Computed values

We ran r2SCAN+rVV10 on C5 Ge2 Si5 (Cm) (sheared by +3.38% between the [010] and [100] axes) and found that its density of states N(E) averaged over approximately E_F ± 0.4 eV is 0.122 states/eV per atom.
When ZnCdSn2O6 (R3) (at 10 GPa) is calculated with PBEsol, the lattice parameter a is 5.350 Å, the unit-cell parameter c is 13.89 Å, the crystal density is 7.396 g/cc and the avg. NN distance r_NN is 2.030 Å.